First-principles data

Fe1 Ge8 Y4 (#25); DFT-r2SCAN; ρ$_{calc}$: 6.18 g/cm³; decomposition energy (negative if stable): 38 meV/atom; cohesive energy (E$_{coh}$): 4.62 eV/atom; N(E$_F$): 0.38 per eV per atom
Mg3WN4 (Pmn21), gap: G0W0, wavelength: 589, thickness: 500; DFT-r2SCAN; calculated Kane parameter E$_p$ for the transition across the lowest direct bandgap: 1.23 eV
Na2AgAs (Cmcm); HSE06 with spin-orbit coupling; minimum direct gap minus fundamental gap from HSE06 with spin-orbit coupling: 0.00 eV; SOC-induced band gap narrowing (HSE06): 0.02 eV
C36 TiCo$_2$ (#194); DFT-r2SCAN; ρ$_{calc}$: 7.37 g/cm³; decomposition energy (negative if stable): 50 meV/atom; cohesive energy (E$_{coh}$): 4.93 eV/atom; N(E$_F$): 0.93 per eV per atom